{"formula": "MgAg2SiSSe3", "sg": "No. 8", "case": "(0 1 0) face, t_film = 4.1 Å", "xc": "r²SCAN", "electron affinity [eV]": 3.30}
{"formula": "AcAt3", "sg": "No. 176", "case": "(0001) face, t_film = 12.3 Å", "xc": "SCAN+rVV10", "electron affinity [eV]": 3.11}
{"formula": "SrCa2Te3", "sg": "Immm", "case": "(010) surface, 12.8 Å film", "xc": "HSE", "electron affinity [eV]": 2.51}
{"formula": "CaYCuTe3", "sg": "No. 11", "case": "(0 1 0) face, t_film = 8.4 Å", "xc": "BLYP", "electron affinity [eV]": 3.05}
{"formula": "MgCd2Zn3S6", "sg": "No. 157", "case": "(10-10) face, t_film = 5.9 Å", "xc": "HSE", "electron affinity [eV]": 3.28}
{"formula": "Ag2ClBr", "sg": "No. 122", "case": "(1 1 0) face, t_film = 4.2 Å", "xc": "MS2", "electron affinity [eV]": 3.73}
{"formula": "InSbO3", "sg": "No. 148", "case": "2D sheet, layer number N = 1", "xc": "r2SCAN+D3(BJ)", "electron affinity [eV]": 2.00}
{"formula": "BaCa2Br6", "sg": "No. 162", "case": "(11-20) face, t_film = 14.7 Å", "xc": "HSEsol", "electron affinity [eV]": 2.37}
{"formula": "Cs3H2F", "sg": "No. 71", "case": "(0 0 1) face, t_film = 6.5 Å", "xc": "GGA-PBEsol", "electron affinity [eV]": 0.99}
{"formula": "Mg3Zn3S5Se", "sg": "No. 8", "case": "(0 1 0) face, t_film = 5.9 Å", "xc": "DFT-LDA", "electron affinity [eV]": 3.55}
{"formula": "CsHgTlCl6", "sg": "No. 149", "case": "(11-20) face, t_film = 3.4 Å", "xc": "N12-SX", "electron affinity [eV]": 3.76}
{"formula": "Hf3TiS3Se5", "case": "2D sheet", "xc": "r2SCAN+D3(BJ)", "electron affinity [eV]": 5.41}
{"formula": "W2S3Te", "sg": "No. 10", "case": "2D sheet, 2L", "xc": "rVV10", "electron affinity [eV]": 4.60}
{"formula": "Pb3SeTe2", "sg": "Immm", "case": "(001) surface, 13.4 Å film", "xc": "MGGAC", "electron affinity [eV]": 4.08}
{"formula": "Bi2Te2Se", "sg": "No. 11", "case": "(0 0 1) face, t_film = 11.9 Å", "xc": "HSE", "electron affinity [eV]": 3.82}
{"formula": "RbSr2BiO5", "sg": "Immm", "case": "(100) surface, 8.5 Å film", "xc": "GGA-PBEsol", "electron affinity [eV]": 3.11}
{"formula": "sellaite (magnesium difluoride)", "case": "(1 1 0) face, t_film = 16.4 Å", "xc": "AM05", "electron affinity [eV]": 2.74}
{"formula": "GeSi2", "sg": "No. 141", "case": "(1 1 0) face, 5.5 Å thick hydrogen-passivated film", "xc": "GGA-PBEsol", "remark": "doubtful: the cells may differ in a second way, such as a distortion that only some of them made, so their differences needn't come from the stated change", "electron affinity [eV]": 3.45}
{"formula": "Cs2HOCl", "sg": "P21/m", "case": "(010) surface, 9.3 Å film", "xc": "GGA-PBEsol", "electron affinity [eV]": 1.28}
{"formula": "Lu2Zr2O7", "sg": "No. 12", "case": "(1 1 0) face, t_film = 5.4 Å", "xc": "r2SCAN+rVV10", "electron affinity [eV]": 3.00}
{"formula": "wolframite-type nickel(II) tungstate", "case": "(1 1 0) face, t_film = 3.5 Å", "xc": "GGA-PBEsol", "remark": "not the ground state", "electron affinity [eV]": 6.34}
{"formula": "In2SSe2", "case": "Te substituting for Se (site 1 of 2) in a sheet, 1 in 8", "xc": "DFT-LDA", "electron affinity [eV]": 4.93}
{"formula": "Li2UTe3", "sg": "No. 12", "case": "(0 1 0) face, t_film = 12.7 Å", "xc": "GGA-PBEsol", "electron affinity [eV]": 4.17}
{"formula": "LiMnF4", "sg": "No. 14", "case": "(0 1 0) face, t_film = 4.6 Å", "xc": "r²SCAN", "electron affinity [eV]": 5.22}